Compound, Space group, Case, Theory, Remark, Result
Cu4TiTeS3, Cm, -, hybrid DFT (HSE06), -, highest Γ-point phonon frequency of the simulation cell 442.5 cm^-1; mixing energy relative to Cu4TiS4 and Cu4TiTe4 in the I-42m structure 16.58 meV/atom
ZrSi3C4, P-4m2, -, GW (G0W0@PBE), -, computed VBM–CBM gap 0.99 eV
MgCaZn3O5, Imm2, -, DFT (PBEsol), -, mean atomic volume 12.7 A^3/atom
ScSbCo2O6, R3, -, DFT (r2SCAN), not the ground state; without LO-TO splitting, ω_max(Γ) 704 cm^-1
HfTiZn2, Fm-3m, -, hybrid DFT (HSE06), -, lowest optical-branch frequency at the BZ center (negative for an imaginary mode) 174.3 cm^-1
Sr2SnGaSi, Pm, -, r2SCAN+SOC, -, mean atomic volume 27.8 A^3/atom
YAgSe2, P3m1, -, DFT (r2SCAN), -, reciprocal of the direction-averaged inverse hole effective mass 0.497 m₀; highest Γ-point phonon frequency of the simulation cell 209.9 cm^-1
La2Cu2Sn, Cmmm, -, DFT (r2SCAN), -, mean atomic volume 24.3 A^3/atom
Cu4Ni2Sn3Sb3, R32, +1% isotropic strain within the (11-20) plane, DFT (PBEsol), -, mean atomic volume 18.0 A^3/atom
Ag2CdVTe4, I-42m, -, revTPSS, -, net spin moment 0.13 μ_B/atom
In2Al4P3As3, P3m1, +2% isotropic strain within the (0001) plane, DFT (r2SCAN), -, computed VBM–CBM gap 1.22 eV
NaAu, Cmcm, -, DFT (PBEsol), -, mean atomic volume 19.7 A^3/atom
Rh6Al2B, Fm-3m, -, LAK, -, D(E) averaged from about 0.2 eV below to about 0.2 eV above EF 0.666 states/eV per atom
YRh2Sn, I4/mmm, -, optB88-vdW, -, mean atomic volume 18.7 A^3/atom
Zr2BiSb, R3m, -1.5% uniaxial strain along [0001], HISS, -, D(E) averaged from about 0.2 eV below to about 0.2 eV above EF 0.172 states/eV per atom; ⟨vF⟩ 3.199 10⁵ m/s
AgHg2InSe4, I-42m, -, DFT-LDA, -, mean atomic volume 27.4 A^3/atom